Simulation summary

Within r²SCAN, RbTl$_{2}$I$_{3}$ in P$\bar{3}$m1 is found to have a volume of 40 Å³/atom. Within r²SCAN, a (0001)-oriented surface of Li$_{3}$Ti$_{3}$Ta$_{5}$Ir$_{8}$Si$_{8}$ in R3m (remark: may be polar) is found to have a γ$_{surf}$ of 1.8 J m-2. Zr$_{2}$Ta in P$\bar{3}$m1 was studied in r²SCAN, where its calculated energy gap equals 0.0 eV. Ca$_{7}$CuZn$_{8}$O$_{16}$ in Pmn2$_{1}$ was studied in r²SCANh (remark: the magnetic order is undecided), where its maximum atomic magnetic moment μ$_{max}$ equals 0.66 μB, its μ$_{0M}$ equals 0.03 T and its energetic preference for ferromagnetism over the lowest-lying alternative ordering equals 2 meV per magnetic atom. A neutral Ni-site vacancy in Ni$_{2}$Ga$_{3}$ in P$\bar{3}$m1 (in the nickel-rich limit) was studied in r²SCAN, where its defect formation enthalpy ΔH$_{f}$ equals 0.5 eV. Within r²SCAN+U+rVV10, Cu$_{2}$CdO$_{4}$ in I4$_{1}$/a is found to have a ΔE$_{f}$ of -0.9 eV per atom. NaDyTi$_{2}$O$_{6}$ in Pmn2$_{1}$ (ion: H, by: interstitial, directions: 3) was studied in a learned potential (on structures that it relaxed and DFT didn't), where its MLIP hydrogen interstitial migration energy for three-dimensional diffusion equals 0.73 eV. The (110) surface of Heusler Ru2TaGa in Fm-3m was studied in r²SCAN+rVV10, where its γ$_{surf}$ equals 3.0 J m-2. The (001) surface of Sr3Ir8Ge7Si in P4mm (slab: large) was studied in BEEF-vdW, on RPBE's structures, where its E$_{ads}$(H) from BEEF-vdW equals -0.19 eV, its BEEF-vdW adsorption energy of CO equals -0.08 eV and its ΔΔE_ads(H − CO) from DFT with BEEF-vdW equals -0.11 eV. A (100)-oriented surface of LaNiInH$_{2}$ in Amm2 (non-spin-polarized) was studied in r²SCAN, where its γ$_{surf}$ equals 0.8 J m-2. Hf$_{2}$TaCl in R$\bar{3}$m was studied in r²SCAN+rVV10, where its theoretical density equals 11.50 g cm⁻³, its energy relative to the most stable decomposition products equals 206 meV atom⁻¹, its energy of cohesion equals 6.32 eV per atom and its DOS at the Fermi level equals 0.76 per eV per atom. Within r²SCAN+rVV10, a (11$\bar{2}$3)-oriented surface of CdIn$_{4}$P$_{4}$S in R3m (remark: may be polar) is found to have a γ$_{surf}$ of 0.9 J m-2.